First-principles data

r²SCAN with HSE06 band edges run on Al2MgO4 spinel, Ru_Al defect (remark: a further charge may be stable) finished: upper limit of the stable charge-state range = 2 e, lowest value of q among the stable charge states = -1 e
GGA-PBEsol run on Q³ α-cristobalite SiO2(101) surface (4.9 SiOH nm⁻²), band of the Si-O stretch of O bonded to Si and Zr (mixed with the Zr-O stretch of O bonded to Si and Zr; one mode per cell) at the reacting site after the step O-SiMe3* + ZrCl4 → O-ZrCl3* + SiMe3Cl (earlier: SiMe3(NMe2) binds at O-H and loses NMe2 as HNMe2), cell covering 1.6 square nanometres (remark: not checked against measurements; the product may have lower forms; rough, from few k-points) finished: infrared band strength per cell, summed over the two in-plane axes = 200 km/mol
HSE06 on r²SCAN geometries run on SiC in F-43m, S on C's site at the Si core of the 90° Shockley partial, Burgers vector 1/6⟨112⟩, line along ⟨110⟩, glide plane (111), core structure: glide set, with the double-period reconstruction, one defect per 12.3 Å of line (remark: not checked against measurements) finished: most stable charge state at the dislocation core with the Fermi level at mid-gap = 2 e, thermodynamically stable defect charge state in bulk, midgap Fermi level = 2 e
r²SCAN on PBEsol geometries run on Rh in Fm-3m, #225, random distribution of Zn on the Rh sublattice, 5.8 for every 100 atomic sites of the perfect crystal finished: approx. Rh share of PDOS(E_F) = 100 %, approx. Zn share of PDOS(E_F) = 0.0 %
BEEF-vdW on rev-vdW-DF2 geometries run on pristine RuAl(110), ordered monolayer of the carboxylic acid C12H24O2 (R-COOH → RCOO* + ½ H2, R = undecyl), molecules packed at 5.32 per nm², 2 to a cell (remark: not checked against measurements; r2SCAN+rVV10's magnetism here may be an artefact) finished: monolayer formation energy per molecule from the uncoated substrate and the vapor (negative values favorable) = -1.67 eV, work function of the bare surface = 4.91 eV
PBEsol ΔSCF on r²SCAN+rVV10 geometries run on W(110) surface with a 1/2 ML (2×1) oxygen overlayer in threefold sites, F atom (bonded to 3 W of the surface) of reacted MoF6 (split into F5Mo (on O and W) and F (on W)), 0.88 nm⁻² coverage (remark: its lab check passed, but had no case like this; other products may be lower) finished: E_B(F 1s) (E_F = 0, calibrated to one experimental line) = 684.83 eV
r²SCAN run on Y solute at the Σ3 (111)[1-10] STGB in fcc Cu, Cu substitutional site, 2.1 Å off the boundary plane, 1 solute/0.66 nm² (remark: this method missed its lab check) finished: segregation energy relative to a substitutional site in bulk Cu (negative = favorable segregation) = 0.10 eV
ωB97M-V//r²SCAN+rVV10 run on InF3 (01-12), ligand transfer F* + HI → I* + HF, which hands I to a top In atom (originally bonded to 6 F), simulation cell with a 1.17 nm² cross-section parallel to the surface (remark: r2SCAN+rVV10 missed its lab check on barriers) finished: E_a from the adsorbed state = 0.27 eV, energy of the TS referenced to the separated reactants = -0.11 eV, transition-state energy relative to the adsorbed products = 0.93 eV
r²SCAN on HSE06 geometries run on monoclinic HfO2 in P21/c, N on O's site next to Nb on Hf's site, charge -1, spin 1/2, on the O site with 4 Hf at a mean 2.20 Å, about C1 symmetry, nucleus: O with 3 Hf at 2.14 to 2.21 Å and 1 Nb at 2.19 Å, 2.19 Å from the atom with the most spin (remark: in a test radical the isotropic part was over 25% off the all-electron value) finished: isotropic ¹⁷O hyperfine constant A_iso = -2.67 MHz, electron–nuclear dipolar coupling constant T for ¹⁷O (A∥ = A_iso + 2T) = -4.31 MHz
r²SCAN molecular dynamics run on Sb2Te3, Te PKA, tetradymite structure, site with 6 Sb neighbours, 140 atoms, T = 0 K, r2SCAN+rVV10 lattice, knock-on along [0.66 -1 0.34 -0.02] at 48° to the closest bond direction, path passing 0.9 Å from the Te atom 4.2 Å ahead, one run, E_PKA = 15.7 eV finished: recoil atom displacement after 7.51 fs = 0.36 Å, recoil atom displacement after 12.18 fs = 0.59 Å, recoil atom displacement after 16.94 fs = 0.81 Å, recoil atom displacement after 24.33 fs = 1.15 Å, recoil atom displacement after 35.02 fs = 1.59 Å, recoil atom displacement after 54.33 fs = 2.25 Å
r²SCAN+rVV10 run on initially clean m-ZrO2(-111) with an adsorbed HBr density of 10.5 × 10¹⁴ cm⁻², removal of one surface atom as ZrBr4(g), simulation cell with a 1.33 nm² cross-section parallel to the surface (remark: not checked against measurements; a rebuilt layer, which a real surface needn't reach; an upper bound) finished: ΔE_rem (minimum over sites found, any ligands supplied by the surface) = 2.95 eV
LAK on r²SCAN geometries run on amorphous In-Ga-Zn oxide (In:Ga:Zn = 3:1:1), O atom (bonded to 3 In and 1 Ga; 3.15 Å from the defect) at interstitial H (charge -1; as H on metal; nearest metals In at 1.7 Å, Ga at 2.4 Å, Ga at 2.9 Å, In at 2.9 Å and In at 3.2 Å) (remark: such values missed their lab check; a learned potential made the glass; usually not the lowest form at this charge; the sign means little, as η is near 1) finished: NQCC C_Q for ¹⁷O = -1.62 MHz